At the DFT-HSE06 level, Co3Pt5 in P4/mmm (remark: doubtful: the cells may be in different spin or electronic states, so their differences needn't come from the stated change) shows a DOS near E_F (about ±0.2 eV) of 0.359 states/eV per atom, a spin polarization P close to the Fermi level of -26.69 % and a largest on-site spin moment of 2.405 Bohr magnetons.

According to PET-OMAD-S (machine-learned potential), PtSnTe in #29 has an arithmetic mean of the Voigt and Reuss shear moduli of 44.36 GPa, a polycrystalline Young's modulus (Hill) of 116.2 GPa, a Poisson's ratio (Voigt–Reuss–Hill average) of 0.310, a longitudinal sound velocity v_l (polycrystalline) of 3.884 km/s, a transverse elastic wave velocity in the polycrystal of 2.039 km/s and a Debye temperature from elastic constants of 239.1 K.

According to PET-MAD-S 1.6 (machine-learned potential), Ti2CuAl4 in #160 (remark: without LO-TO splitting) has a top zone-centre optical mode of 363 cm^-1.

At the DFT-r2SCAN level, Al3In3Ga2P2As6 in #8 shows an electron effective mass of 0.10 m_0.

According to DFT-r2SCAN, the (100) surface of La2Sc2Bi2P in I4/mmm (7.3 Å film) has an average distance from each atom to its closest neighbor of 2.801 Å, a slab thickness between the outermost nuclei of 5.506 Å and a minimum distance between any two atoms of 2.447 Å.

At the DFT-HSE06 level, HfV2MoO6 in #146 (remark: doubtful) shows a calculated largest E_g near the Fermi energy of 1.058 eV, a calculated ε(lowest unoccupied) − ε(highest occupied) of 1.058 eV and a largest on-site spin moment of 2.311 Bohr magnetons.

According to r2SCAN+D3(BJ)-ATM, a Se dopant on a Nb site (Se_Nb) in strontium aluminum niobate in #225 (1 out of 4) has a calculated largest E_g near the Fermi energy of 1.569 eV and a calculated ε(lowest unoccupied) − ε(highest occupied) of 0.306 eV.

At the PBEsol+DMFT level, Ti4MnSe8 in #119 shows a largest screened d-shell local moment in the paramagnetic phase of 4.304 Bohr magnetons and a maximum instantaneous local moment of a d shell of 4.368 Bohr magnetons.

At the DFT-r2SCAN level, a Pb dopant on an In site (Pb_In) in IGZO in #160 (1 out of 4) (remark: doubtful: the k-mesh, or the interpolation on it, may be too coarse) shows a M_tot per cell of 0.125 Bohr magnetons and a largest on-site spin moment of 0.026 Bohr magnetons.

At the TASK level, a Sb dopant on a Se site (Sb_Se) (site 2 of 2) in a sheet of Mo2SSe2Te (1 out of 12) (remark: doubtful) shows a work function of 4.65 eV.

At the rSCAN level, In3GaScAlP6 in #5 shows a directionally averaged hole effective mass (harmonic mean) of 0.447 m_0.

At the DSH level, Rh substituting for P in CuPN2 in I-42d (25% Rh) (remark: doubtful) shows a calculated largest E_g near the Fermi energy of 1.601 eV.

According to DFT-PBEsol, a Ge dopant on a vanadium site (Ge_V) in A15 V3Au in #223 (1 out of 24) has a DOS near E_F (about ±0.4 eV) of 1.292 states/eV per atom.

At the DFT-r2SCAN level, an Ag dopant on a Bi site (Ag_Bi) in Au5CuBi in #123 (1 out of 4) shows a DOS near E_F (about ±0.4 eV) of 0.322 states/eV per atom.

At the DFT-r2SCAN level, Rb3NbS2Te2 in Fmm2 shows a ΔE_f of -1.24 eV per atom.

According to MGGAC, RuGa in #123 (at a (001) biaxial strain of -1.5%) has a DOS near E_F (about ±0.4 eV) of 0.768 states/eV per atom.

At the mBEEF level, Pb2CdSe3(10-10) surface in #164 (film thickness 7.3 Å) (remark: doubtful: it includes the strain energy of another functional's geometry) shows a γ_surf of 0.28 J/m2.

At the DFT-PBEsol level, CsRb4Br5(110) surface in #139 (film thickness 10.4 Å) shows a VBM depth below vacuum of 5.73 eV.

At the DFT-PBEsol level, a Na dopant on a Sn site (Na_Sn) in Ruddlesden-Popper barium orthostannate (1 out of 5) (remark: doubtful: differences from other cells or methods may come from unequal k-meshes, smearings or other settings) shows a largest on-site spin moment of 0.506 Bohr magnetons.

According to DFT-r2SCAN, a neutral Ge-on-Pd antisite (site 2 of 4) in Zr2Pd9Ge in P4/mmm (24-atom cell) has a mean outward NN displacement Δr around the defect of 0.014 Å and a displacement d_max of the most displaced host atom of 0.083 Å.

According to r2SCAN+D3(BJ), a two-dimensional (2D) nanosheet of titanium disulfide in #12 (1L nanosheet) has an average distance from each atom to its closest neighbor of 2.419 Å, a height difference Δz between the highest and lowest atoms of 2.811 Å and a lattice parameter along the a axis of 3.410 Å.

According to DFT-r2SCAN, a (110)-oriented film of ScAu (ca. 14 Å thick, outermost scandium exchanged for lithium) has a DOS near E_F (about ±0.2 eV) of 0.564 states/eV per atom.

At the DFT-PBEsol level, a neutral Rh vacancy (site 2 of 3) in La2Rh4ZnGa3 in P-4m2 (30-atom cell) shows a DOS near E_F (about ±0.4 eV) of 0.563 states/eV per atom.

According to DFT-PBEsol, a (11-20)-oriented film of barium hexafluorotitanate (ca. 7 Å thick, outermost fluorine exchanged for chlorine) has an average distance from each atom to its closest neighbor of 2.084 Å, a height difference Δz between the highest and lowest atoms of 7.516 Å and a nearest-neighbor distance between a substituted site and the rest of the film of 2.277 Å.

At the DFT-r2SCAN level, Y5Ge6 in #65 shows a lattice parameter along the a axis of 3.972 Å, a lattice parameter b of 29.02 Å and a c lattice constant of 4.263 Å.

At the DFT-r2SCAN level, Co2Ni4Al9 in #146 shows a ΔE_f of -0.57 eV per atom.

According to r2SCAN+rVV10, a neutral Pt-on-Ni antisite (Pt_Ni) in Pt2NiCu5 in #55 (calculated in a cell of 32 atoms) has a DOS near E_F (about ±0.4 eV) of 0.637 states/eV per atom.

At the DFT-HSE06 level, the (001) surface of Al5S8 in F-43m (9.8 Å film) shows a calculated energy gap of 0.00 eV.

According to DFT-PBEsol, a Ge dopant on a Si site (Ge_Si) (4-fold site) in Zr2NiSi2 in #12 (1 out of 12) has a DOS near E_F (about ±0.4 eV) of 0.545 states/eV per atom.

At the DFT-r2SCAN level, iron monoaluminide(001) surface in #74 (film thickness 8.2 Å) shows a γ_surf of 1.69 J/m2.

According to DFT-HSE06, a neutral Cs vacancy in CsRbS2 in Imm2 (32-atom cell) has a calculated largest E_g near the Fermi energy of 2.553 eV, a M_tot per cell of 1 Bohr magnetons and a largest on-site spin moment of 0.098 Bohr magnetons.

According to DFT-PBEsol, Y2Pd2Ga in #127 has a DOS near E_F (about ±0.4 eV) of 0.612 states/eV per atom.